{"formula": "Rh", "sg": "Fm-3m, no. 225", "case": "in uniaxial strain normal to (110), lateral lattice held", "xc": "r²SCAN", "remark": "run without spin, though a magnetic state lies lower at the highest stress; past the first instability in r2SCAN", "strain energy at 12% tensile strain [meV atom⁻¹]": 209.3, "strain energy at 15% tensile strain [meV atom⁻¹]": 293.9, "strain energy at 18% tensile strain [meV atom⁻¹]": 382.0, "strain energy at 21% tensile strain [meV atom⁻¹]": 471.3, "strain energy at 24% tensile strain [meV atom⁻¹]": 560.3, "strain energy at 27% tensile strain [meV atom⁻¹]": 649.3}